With r²SCAN, we obtain for ScSb3Se3Te3 (Cm) a calculated E_g^dir of 0.996 eV.
Calculations on SnSi6C7 (R3m) (-2% (0001) biaxial strain) with r²SCAN yield an atomic volume of 11 A^3/atom.
Calculations on Cs2TlCoF6 (C2/m) with PBE+U yield a magnetic moment of 0.4 μ_B/atom.
Calculations on Al3Ga2CuO8 (Cm) ([001]–[010] shear strain: +2.25%) with PBE yield an E_strained − E_unstrained of 1.128 meV per atom and a τ of 1.441 GPa.
Calculations on W2Nb (I4/mmm) (-0.8% (001) biaxial strain) with PBE (remark: without LO-TO splitting) yield a maximum zone-center phonon frequency (no LO-TO splitting) of 244 cm^-1.
Calculations on HfSi7C8 (P3m1) with SevenNet-l3i5 (machine-learned potential) yield a B_0 of 192 GPa.
With PBEsol, we obtain for AgZnPt2 (P4/mmm) (remark: without LO-TO splitting) a maximum zone-center phonon frequency (no LO-TO splitting) of 211 cm^-1.
Calculations on a sheet of HfZrSe4 (on the lattice of HfZrS4) with r²SCAN yield a CBM depth below vacuum of 5.2 eV.
Calculations on InBP2 (P-4m2) with r²SCAN yield an atomic volume of 18 A^3/atom.
Calculations on Nb5C6 (P63/mcm) with optB88-vdW yield a DOS near E_F (about ±0.4 eV) of 0.347 states/eV per atom.
Calculations on HfMg4SiO8 (F-43m) with SCAN yield an atomic volume of 10 A^3/atom.
Calculations on Sn4P3 (R-3m) (+0.75% uniaxial strain along [11-20]) with MACE-MPA-0 (machine-learned potential) yield an atomic volume of 24 A^3/atom.
With LDA, we obtain for B6P (R-3m) a lowest zone-centre optic mode frequency (negative when imaginary) of 331.8 cm^-1.
With PBE, we obtain for Zn4S3Se (P3m1) ([0001]–[1-100] shear strain: +2.4%) a mean distance to the closest neighbouring atom of 2.368 Å, a shortest Zn nearest-neighbour distance of 2.350 Å and a d_max from Zn to its first coordination shell of 2.477 Å.
With PET-OMat-S (machine-learned potential), we obtain for Sn2S3Se (Cm) (ordered Cm structure with 33% unlike-atom pairs) (remark: doubtful: it includes the strain energy of another functional's geometry) an energy per atom referenced to the Cm-ordered phase with 38% unlike pairs of -1.252 meV per atom.
With PBEsol, we obtain for CuPt6Si (P4/mmm) (under an applied pressure of 1.5 GPa) an atomic volume of 14 A^3/atom.
Calculations on Cu2TeSe (P-6m2) with MACE-MPA-0 (machine-learned potential) (remark: doubtful: it relaxed to a cell whose proportions differ from the given one's by over 8%) yield an E_f of 0.0 eV atom⁻¹.
Calculations on Al2CuRu (P4/mmm) with PBE yield a B_0 of 157 GPa.
With MACE-MPA-0 (machine-learned potential), we obtain for cubic CoGe (remark: without LO-TO splitting) a maximum zone-center phonon frequency (no LO-TO splitting) of 277 cm^-1.
Calculations on Fe2Ru3Ge2Si (Pbam) with PBE yield an E_f of -0.2 eV atom⁻¹.
With PBEsol, we obtain for PdSe (Fm-3m) a DOS near E_F (about ±0.2 eV) of 0.570 states/eV per atom, a mean carrier speed at the Fermi energy of 9.497 10⁵ m/s, a G_VRH of 24.72 GPa, a VRH Young's modulus of 69.76 GPa, a stiffness matrix element C11 of 253.0 GPa and a stiffness matrix element C12 of 69.92 GPa.
Calculations on LaScB2Se6 (R-3) with SCAN yield a harmonic average of the effective mass of holes over crystal directions of 0.561 m_e.
Calculations on PdPt3Co4 (Pmmm) with revTPSS yield a magnetic moment of 1.1 μ_B/atom.
Calculations on GeHfO4 (Cmmm) with HSE06 yield a calculated band gap of 3.1 eV.
Calculations on InGaAsSb (C2/m) with PBE yield an atomic volume of 24 A^3/atom.
With PBEsol, we obtain for Pb2HfSnO6 (P4mm) (P4mm order with 67% unlike pairs) an atomic volume of 14 A^3/atom.
With LDA, we obtain for a sheet of Ge2S2TeSe a DOS near E_F (about ±0.2 eV) of 0.315 states/eV per atom.
With PBE+U, we obtain for Ca3NiTaO7 (I4mm) a unit cell dimension a of 3.905 Å and a lattice parameter c of 20.14 Å.
With Tersoff (force field), we obtain for wurtzite GaAs a B_0 of 74 GPa. When GaAs (zincblende, F-43m) is measured, the bulk modulus is 77 GPa.
Calculations on wurtzite AlP (+3% [11-20] uniaxial strain) with LDA yield an E_strained − E_unstrained of 7.023 meV per atom and a σ (uniaxial, tension positive) of 3.711 GPa.
With r²SCAN, we obtain for Ge2CO6 (C222) an atomic volume of 13 A^3/atom.
Calculations on FeSeO4 (Cmcm) with HSE06 (remark: not the ground state) yield a magnetic moment of 0.3 μ_B/atom.